Computed values

- hydrogen-terminated silicon (100)-(2×1) with singly capped dimer atoms and 3.4 × 10¹⁴ cm⁻² of fluorine in place of hydrogen, recoil ejection of SiF from the surface, kick along the outward normal to the group SiF as a whole, which has 3 Si-Si bonds to the surface and whose Si lies 1.51 Å below the highest atom, 1.18 nm² cell at 0 K, one trajectory after a recoil of 8.689 eV: r2SCAN molecular dynamics max. displacement in the slab as the SiF group gets clear 1.12 Å